r²SCAN+rVV10 gives Bi₂SnZn (#122) a magnetic moment of 0.00 μB/atom.
r²SCAN+U predicts that V₂NbO₆ (#4) has a theoretical density of 5.06 g cm⁻³ and a signed distance to the hull of all other phases (positive above) of 7 meV atom⁻¹.
r²SCAN predicts that Ga₂Ge₃N₄ (#1) has a V/N of 13.8 Å3/atom.
r²SCAN+U gives Co₃Zn₂O₈ (#186) a largest site-resolved magnetic moment of 0.82 Bohr magnetons, a saturation magnetisation μ_0M_s of 0.00 T and a min(E_non-FM) − EFM of -1 meV per magnetic atom.